Pb4S3Te (space group Cc), P1 order with 42% unlike pairs by PET-OMAD-S (machine-learned potential) → E_form -0.48 eV per atom
SnReS2Se2 (space group P3m1) by rev-vdW-DF2 → E_form -0.20 eV per atom
AlAsO4 (space group P3121) by DFT-PBE → E_form -1.91 eV per atom; vs measured: formation enthalpy -1431.1 kJ/mol (298.15 K)
ScGaO3 (space group P63/mmc, hexagonal) by MACE-MPA-0 (machine-learned potential) → E_form -2.84 eV per atom
Ni4In (space group P-6m2, hexagonal) by DFT-PBEsol → E_form 0.28 eV per atom
Li2NbAsO6 (space group R-3, rhombohedral) by SevenNet-l3i5 (machine-learned potential) → E_form -1.95 eV per atom
LiCrS2 (space group C2/m, monoclinic) by PET-OMat-S (machine-learned potential) → E_form -1.02 eV per atom
V2WGe6 (space group C222) by DFT-PBE → E_form -0.07 eV per atom